Compound	Symmetry	Theory	Result
Sc4SbPSe2	P2/m	DFT (r2SCAN)	ε2^inter(3 eV) 7.9; ε2^inter(5 eV) 8.7
Y2Ru5SnB2	P4/mbm	DFT (r2SCAN)	ε2^inter(3 eV) 16; ε2^inter(5 eV) 10
SrNiSn3	Cmmm	DFT (r2SCAN)	ε2^inter(3 eV) 13; ε2^inter(5 eV) 6.4
Ti2ReOs	Fm-3m	DFT (r2SCAN)	ε2^inter(0.5 eV) 7.2; ε2^inter(0.75 eV) 12; ε2^inter(1 eV) 26; ε2^inter(1.25 eV) 18; ε2^inter(1.5 eV) 10; ε2^inter(2 eV) 27
Cu7Au3Ga4	C2/m	DFT (r2SCAN)	ε2^inter(0.5 eV) 93; ε2^inter(0.75 eV) 41; ε2^inter(1 eV) 22; ε2^inter(1.25 eV) 16; ε2^inter(1.5 eV) 14; ε2^inter(2 eV) 14
PbSe3	Pnma	r2SCAN+rVV10	ε2^inter(0.5 eV) 3.6; ε2^inter(0.75 eV) 4.3; ε2^inter(1 eV) 7.8; ε2^inter(1.25 eV) 6.8; ε2^inter(1.5 eV) 5.8; ε2^inter(2 eV) 10
ZrRh4Zn2In	P4/mmm	DFT (r2SCAN)	ε2^inter(0.5 eV) 24; ε2^inter(0.75 eV) 25; ε2^inter(1 eV) 24; ε2^inter(1.25 eV) 27; ε2^inter(1.5 eV) 23; ε2^inter(2 eV) 22
Ta2Nb4Si5	Ibam	DFT (r2SCAN)	ε2^inter(3 eV) 18; ε2^inter(5 eV) 11
Ti4ZnGa5	P4/m	DFT (r2SCAN)	ε2^inter(0.5 eV) 62; ε2^inter(0.75 eV) 37; ε2^inter(1 eV) 27; ε2^inter(1.25 eV) 28; ε2^inter(1.5 eV) 23; ε2^inter(2 eV) 20
Pt2InSe3	P-3m1	DFT (r2SCAN)	ε2^inter(3 eV) 16; ε2^inter(5 eV) 7.4
CaLa2Bi9	P4/mmm	r2SCAN+rVV10	ε2^inter(3 eV) 13; ε2^inter(5 eV) 5.7
Zr2MnCoIr2Al2	P-4m2	DFT (r2SCAN)	ε2^inter(0.5 eV) 27; ε2^inter(0.75 eV) 29; ε2^inter(1 eV) 25; ε2^inter(1.25 eV) 20; ε2^inter(1.5 eV) 16; ε2^inter(2 eV) 14
Li3Ir2Ga3	R3m	DFT (r2SCAN)	ε2^inter(0.5 eV) 127; ε2^inter(0.75 eV) 55; ε2^inter(1 eV) 33; ε2^inter(1.25 eV) 25; ε2^inter(1.5 eV) 17; ε2^inter(2 eV) 11
Mg5Al9	R-3m	DFT (r2SCAN)	ε2^inter(0.5 eV) 193; ε2^inter(0.75 eV) 139; ε2^inter(1 eV) 84; ε2^inter(1.25 eV) 62; ε2^inter(1.5 eV) 42; ε2^inter(2 eV) 24
D011 nickel trialuminide	-	DFT (r2SCAN)	ε2^inter(3 eV) 24; ε2^inter(5 eV) 7.9
Sr3Au4Zn7	C2/m	DFT (r2SCAN)	ε2^inter(3 eV) 6.7; ε2^inter(5 eV) 4.2